First-principles data

## amorphous InGaZnO_x (In/Ga/Zn molar ratio 1/4/1), O atom (bonded to 2 In and 2 Zn; to 2 In and 1 Zn without the defect; 2.86 Å from the defect) at an O vacancy (charge 0; the missing O was bonded to 1 Ga and 2 Zn; nearest metals Zn at 1.5 Å, Ga at 1.7 Å, Zn at 1.9 Å, Ga at 3.2 Å and In at 3.6 Å)
r²SCAN results
remark: such values missed their lab check; a learned potential made the glass; includes a lasting rearrangement of the glass
oxygen-17 quadrupolar coupling C_Q: -3.33 MHz
quadrupolar asymmetry parameter ηQ: 0.79

## gallium zinc oxide (amorphous, 5 Ga per 1 Zn), O atom (bonded to 2 Ga and 1 Zn; 3.03 Å from the defect) at interstitial H (charge -1; as H on metal; nearest metals Zn at 1.7 Å, Ga at 1.7 Å, Zn at 2.8 Å, Ga at 3.1 Å and Ga at 3.1 Å)
r²SCAN results
remark: such values missed their lab check; a learned potential made the glass; usually not the lowest form at this charge; the sign means little, as η is near 1
oxygen-17 quadrupolar coupling C_Q: 5.04 MHz
quadrupolar asymmetry parameter ηQ: 1

## indium gallium oxide (amorphous, 1 In per 5 Ga), O atom (bonded to 3 Ga at 1.80 to 1.93 Å), defect-free, melt-quenched sample 7
r²SCAN with semicore states results
remark: such values missed their lab check; a learned potential made the glass
oxygen-17 quadrupolar coupling C_Q: 5.61 MHz

## amorphous In-Ga-Zn oxide (In:Ga:Zn = 2:3:1), O atom (bonded to 2 In and 1 Ga; to 3 In without the defect; 2.18 Å from the defect) at an O vacancy (charge +2; the missing O was bonded to 1 In, 1 Ga and 1 Zn; nearest metals Zn at 1.7 Å, Ga at 1.9 Å, In at 2.3 Å, Ga at 3.5 Å and Ga at 3.8 Å)
HSE06 on r²SCAN geometries results
remark: such values missed their lab check; a learned potential made the glass
oxygen-17 quadrupolar coupling C_Q: 4.04 MHz